Calculated properties

gas-phase reaction WF6 + SiH4 → WHF5 + SiH3F; transition-state theory on CCSD(T)//PBE0-D3(BJ) (remark: not checked against measurements); log10 of the rate per molecule in s⁻¹ under 100 Pa of the co-reactant (200 °C) -9.8; log10 of the rate per molecule in s⁻¹ under 100 Pa of the co-reactant (300 °C) -7.5; log10 of the rate per molecule in s⁻¹ under 100 Pa of the co-reactant (400 °C) -5.9
amorphous Si3N4 with 4.3×10¹⁴ cm⁻² NH2 and 4.3×10¹⁴ cm⁻² NH, reaction [C5H7O2]* + Hf(OiPr)4 → OiPr* + [C5H7O2]Hf(OiPr)3 (Hf(OiPr)4 = tetraisopropoxohafnium) at a full inhibitor layer of acetylacetone (enol) (bound by Hacac + NH2* → C5H7O2* + NH3; 3.4 per nm²), less one molecule per cell,, 1.16 nm² supercell, gas pressure 10 Pa; transition-state theory on ωB97M-V//r2SCAN+rVV10 (remark: not checked against measurements; crowded by its periodic images; its edge-sharing tetrahedra may be unusually reactive; one patch of a glass that a learned potential made; the slab has a lower form; with estimated vibrations); log10 of the rate constant of the reaction from the adsorbed state in s⁻¹ (250 °C) -15.3
Ge-doped layered hexagonal Al0.75Sc0.25N with charge-compensating cation vacancies (Ge on 6.25%, vacancies on 2.08% of cation sites), layers held flat, fully relaxed, single Al32Sc12Ge3N48 SQS; r2SCAN+rVV10 (remark: not checked against measurements); energy relative to the wurtzite phase 137.2 meV per formula unit
amorphous In2O3 (a-In2O3), O atom (bonded to 4 In at 2.15 to 2.35 Å) (the higher in coupling of 2 such), defect-free quenched configuration #1; r2SCAN with semicore states (remark: such values missed their lab check; a learned potential made the glass); quadrupole coupling C_Q of ¹⁷O 3.64 MHz